Computed values

Q: What does r2SCAN meta-GGA give for monoclinic Co2O2Sm in C2/m?
A: The atomic volume is 12.3 Å³/atom.

Task: estimate the r2SCAN meta-GGA result for rhombohedral I2KO6Rb in R3m.
Answer: atomic volume 18.3 Å³/atom

Task: estimate the r2SCAN meta-GGA result for orthorhombic BrSnTeTl in Pmm2.
Answer: atomic volume 36.3 Å³/atom

Task: estimate the r2SCAN+rVV10 result for trigonal ClIZr in P3m1.
Answer: atomic volume 26.1 Å³/atom

Task: estimate the r2SCAN meta-GGA result for Ca3AgSi5 in P-62m.
Answer: atomic volume 21.0 Å³/atom

Task: estimate the r2SCAN meta-GGA result for hexagonal C3Li in P6/mmm.
Answer: atomic volume 7.4 Å³/atom

Task: estimate the r2SCAN+D4 result for orthorhombic ILaO4 in Pca21.
Answer: atomic volume 15.5 Å³/atom

Q: What does r2SCAN meta-GGA give for NaAlSiS4 in I-4?
A: The atomic volume is 23.6 Å³/atom.